{"formula": "a free-standing (-101) film of 8 cation layers cut from monoclinic (P21/c) Hf0.5Zr0.5O2", "case": "Hf and Zr in alternate planes, at -1.5% biaxial strain, bare", "xc": "r2SCAN+rVV10", "remark": "not checked against measurements", "ECoN in cation layer 1 from the surface (mean of both sides)": 5.2, "ECoN in cation layer 2 from the surface (mean of both sides)": 6.9, "ECoN in cation layer 3 from the surface (mean of both sides)": 6.7, "ECoN in cation layer 4 from the surface (mean of both sides)": 6.8}